Calculated properties

At the HSE06 level, Sr₂NH (R-3m, No. 166) shows a lattice parameter along the a axis of 3.799 Å and a c-axis lattice parameter of 18.98 Å.
According to SG4, the V₂CS(11-20) surface (R-3m, No. 166) (film thickness 9.1 Å) (remark: doubtful: it includes the strain energy of another functional's geometry) has a surface energy γ of 2.40 J/m2.
At the EAM (force field) level, Au₂Cu₁₃ (P-1, No. 2) shows a shear modulus (VRH average) of 51.26 GPa, a Young's modulus (Voigt–Reuss–Hill average) of 140.5 GPa, an isotropic Poisson ratio (VRH) of 0.371, a polycrystalline longitudinal sound velocity of 4.777 km s⁻¹, an aggregate shear-wave velocity V_S of 2.165 km s⁻¹ and a Debye temperature from elastic constants of 314.4 K.
At the r²SCAN+SOC level, a W dopant on a vanadium site (W_V) (next to 4 Al and 8 V) in V₅Al₃ (C2/m, No. 12) (substitution level 1/20) shows a near-Fermi-level density of states (DOS, window half-width ≈ 0.4 eV) of 0.772 states/eV per atom.
At the HSE06 level, the (100) surface of Y5AsSb4 (I4/mmm) (4.3 Å film) shows a calculated lowest direct bandgap of 1.594 eV.
According to PBEsol, Cr₃Fe (R-3m, No. 166) (remark: without LO-TO splitting) has a highest Γ-point phonon frequency of 345 cm-1.
According to r2SCAN, a Pd dopant on an Al site (Pd_Al) in A15 V₃Al (substitution level 1/8) (remark: doubtful) has a substitution energy of -0.11 eV.
According to LDA, Nb substituting for Ti in TiGa6 (P63/mmc) (1 in 6) has a near-Fermi-level density of states (DOS, window half-width ≈ 0.4 eV) of 0.422 states/eV per atom.
According to HSE06, a neutral Sr vacancy (V_Sr) in Ba₃Sr₃AgZn₂ (P31m, No. 157) (27-atom cell, μ_i = μ_i(pure element)) (remark: doubtful: it includes the strain energy of another functional's geometry) has a formation enthalpy of 0.48 eV.
According to LDA, neutral antisite Ir on the B sublattice (Ir_B) in Ir₃B₂ (Fdd2, No. 43) (supercell of 30 atoms) has a near-Fermi-level density of states (DOS, window half-width ≈ 0.4 eV) of 0.580 states/eV per atom.
At the r2SCAN level, Cu2GeS2Se (Imm2) shows a lattice parameter along the a axis of 3.830 Å, a b-axis length of 11.26 Å, a c-axis lattice parameter of 5.378 Å, a crystallographic density D_x of 4.907 g/cm^3, a mean nearest-neighbour distance of 2.280 Å and a minimum interatomic distance of 2.225 Å.
According to vdW-DF3-opt1, a two-dimensional structure of Mo₃S₃SeTe₂ (Cm, No. 8) (1L) has an electron effective mass m* of 0.68 m_0.
According to AM05, an In dopant on a Sn site (In_Sn) (site 1 of 3) in Sn₃Ge₁₃ (Cm, No. 8) (substitution level 1/6) has a calculated occupied-unoccupied gap of 0.000 eV.
According to r2SCAN, Cs5KS6 (Amm2) has an electron effective mass m* of 0.58 m_0.
According to rVV10, PtSSe (C2/m, No. 12) has a ΔH_f of -0.40 eV/atom.
According to HSE06, a Mn dopant on a Zn site (Mn_Zn) in ZnTe (substitution level 1/16) has a calculated largest gap near E_F of 2.103 eV, a calculated occupied-unoccupied gap of 2.103 eV, a net magnetic moment of the simulation cell (spin only) of 5 μ_B and a largest on-site spin moment of 4.612 μ_B. Experimentally, undoped ZnTe (F-43m) has a band gap of 2.2 eV (approximate).
According to PBEsol, the TiNi₄Cu₃(100) surface (I4/mmm, No. 139) (film thickness 3.6 Å) has a surface energy γ of 2.25 J/m2.
According to rVV10, a two-dimensional structure of PbMn₂Br₆ (C2/m, No. 12) (1L) has a calculated electronic band gap of 1.69 eV.
According to HSE06, a Co dopant on a Fe site (Co_Fe) (next to 8 Fe and 4 Ni) in MnFe₆Pt₂Ni (P4mm, No. 99) (Co doping level: 16.7%) has a near-Fermi-level density of states (DOS, window half-width ≈ 0.4 eV) of 0.395 states/eV per atom, a spin polarization near E_F of -45.45 %, a net magnetic moment of the simulation cell (spin only) of 23.59 μ_B and a largest on-site spin moment of 3.946 μ_B.
According to PBEsol, SrPtCu4 (P-6m2) has a near-Fermi-level density of states (DOS, window half-width ≈ 0.4 eV) of 0.294 states/eV per atom.
At the r2SCAN level, the CaTl₂I₄(100) surface (C2/m, No. 12) (film thickness 6.5 Å) shows an E_vac − E_CBM of 2.98 eV.
At the r²SCAN+D3(BJ) level, a Nb dopant on a Ti site (Nb_Ti) in Zr₂TiGeO₈ (C222, No. 21) (substitution level 1/4) shows a net magnetic moment of the simulation cell (spin only) of 1 μ_B and a largest on-site spin moment of 0.300 μ_B.
At the rev-vdW-DF2 level, Bi substituting for Se in trigonal Se (P3121) (1 in 27) (remark: doubtful) shows a substitution energy of -0.08 eV.
According to rMS-RPBEl, EuCuAuGe₂ (F222, No. 22) has a magnetic moment of 1.36 Bohr magnetons per atom.